{"formula": "PbCs2GeI6", "sg": "P4/mmm", "case": "P = 6 GPa", "xc": "GGA-PBE", "lattice constant a [Å]": 5.789, "lattice constant c [Å]": 11.50, "density [g/cm³]": 5.631, "mean distance to the nearest neighbour [Å]": 3.084, "shortest distance from Ge to its first shell of neighbours [Å]": 2.770, "longest distance from Ge to its first shell of neighbours [Å]": 2.895}
{"formula": "In2GaAl3N6", "sg": "Cm", "case": "-2.4% biaxial strain in the (001) plane", "xc": "PBE0@PBE", "theoretical band gap [eV]": 3.3}
{"formula": "FeCa2H6", "sg": "Fm-3m", "xc": "MACE-MPA-0 (machine-learned potential)", "bulk modulus [GPa]": 70}
{"formula": "CdHgS2", "sg": "P-4m2", "case": "+1% uniaxial strain along [110]", "xc": "MACE-MPA-0 (machine-learned potential)", "energy relative to the unstrained cell [meV/atom]": 0.182, "uniaxial stress, positive in tension [GPa]": 0.222}